Calculated properties

At the DFT (PBEsol) level, WNi₃Cu₂ [#123] (lattice parameters set to WNi₃Zn₂ values) shows a ρλ figure of merit for c-axis transport of 9.852 10⁻¹⁶ Ω m². At the DFT (r2SCAN) level, Pb2FeO2F2 [I4/mmm] shows a frequency of the lowest Γ-point optical mode (negative values denote imaginary frequencies) of -45.34 cm^-1. At the vdW-DF-C09 level, Mg₃HgSe₄ [#215] (remark: doubtful: it includes the strain energy of another functional's geometry) shows a ΔE_f of -1.01 eV atom⁻¹. At the DFT (PBEsol) level, Sr₂PN [#8] shows a ΔE_f of -0.65 eV atom⁻¹.